amorphous InGaZnO<sub>4</sub> quenched at 3 K/ps, O atom (neighbours Ga at 1.85 Å (which has 4 O), Zn at 2.03 Å (4 O), Zn at 2.07 Å (4 O), Zn at 2.09 Å (4 O)), defect-free, quenched sample 4, 1 eV broadening, energy scale calibrated to ZnO's measured peak
functional: LAK with a full core hole on r2SCAN geometries
remark: such values missed their lab check; a learned potential made the glass
O K-edge onset energy (σ = 0.25 Mb): 532.52 eV
absorption-weighted mean photon energy ⟨E⟩ at the O K edge from 528 to 548 eV: 538.36 eV
O K-edge XAS peak position (only peak): 534.9 eV